amorphous In-Ga-Zn oxide (In:Ga:Zn = 10:1:1), O atom (bonded to 2 In and 1 Ga; 3.03 Å from the defect) at an O vacancy holding one H (charge -1; as H on metal; the missing O was bonded to 3 In and 1 Zn; nearest metals In at 1.7 Å, In at 2.0 Å, In at 2.3 Å, In at 3.5 Å and In at 3.9 Å)
functional: r2SCAN
remark: not checked against measurements; a learned potential made the glass; it may ionize in a larger cell; metals trap two of the electrons, and in HSE06 such forms are almost never as stable as charge +1; without the cell's charged background, about 0.2 eV higher per unit of positive charge; with the core hole its sign may differ
initial-state contribution to the O 1s binding energy shift from the average over O atoms in the defect-free film: 0.03 eV
initial-state O 1s core-level shift (CLS) from the same atom's binding energy in the pristine structure: 0.16 eV

gas-phase reaction cyclo[C(CH3)CH2CH2CHCHCH] → cyclo[C(CH3)CHCH2CHCHCH] + H
functional: RPBE//PBE0-D3(BJ)
remark: not checked against measurements
enthalpy change for the reaction at 298 K: 285.6 kJ/mol

an isolated pair of neutral Ar and Ga atoms, lowest electronic state found, classical scattering by the repulsive part of the potential, Ar striking Ga at rest, by laboratory energy
functional: scalar-relativistic r2SCAN
remark: not checked against measurements
nuclear contribution to the stopping cross section at 157 eV: 261 eV Å²
nuclear contribution to the stopping cross section at 472 eV: 443 eV Å²
nuclear contribution to the stopping cross section at 1573 eV: 752 eV Å²
nuclear contribution to the stopping cross section at 4719 eV: 1090 eV Å²

amorphous gallium-zinc oxide (5:1 Ga:Zn), O atom (bonded to 2 Ga and 2 Zn at 1.85 to 2.38 Å), defect-free, quenched sample 2
functional: HSE06 on r2SCAN geometries
remark: such values missed their lab check; a learned potential made the glass
¹⁷O C_Q: -4.76 MHz